First-principles data

compound & symmetry & case & method & remark & result \\
\hline
cubic K₃BiO₃ & P2₁3, no. 198 & -0.75% biaxial strain in the (111) plane & GGA-PBEsol & - & energy relative to the unstrained structure 0.346 meV per atom; ⟨σ∥⟩ (tension positive) -0.277 GPa \\
tetragonal LiAg₂Al & P4/mmm, no. 123 & +1.5% biaxial strain in the (001) plane & r²SCAN & doubtful & energy relative to the unstrained structure 2.653 meV per atom \\
tetragonal SrCa₂F₆ & I4/mmm, no. 139 & +2% biaxial strain in the (001) plane, other dimensions held & GGA-PBE & - & energy relative to the unstrained structure 6.230 meV per atom; ⟨σ∥⟩ (tension positive) 3.221 GPa \\
chalcopyrite CuGaSe₂ & - & +3% biaxial strain in the (001) plane, other dimensions held & PET-OMAD-S+D3(BJ) (machine-learned potential) & - & energy relative to the unstrained structure 17.23 meV per atom; ⟨σ∥⟩ (tension positive) 4.136 GPa \\